We ran r2SCAN on r2SCAN+rVV10 geometries on a surface Ru atom (bonded to H and 9 Ru; 1.2 Å below the adsorbate-free surface's top heavy atom) beside intact adsorbed AlH3(NMe3) on (2×2)-O/Ru(0001) (0.25 ML, hcp hollow) (coverage 0.99 per nm²) (remark: at best metastable, as a reacted form is lower) and found that its Ru Bader charge (ground state) is 0.01 e and its Bader charge of Ru with the core hole (hole charge included) is -0.30 e.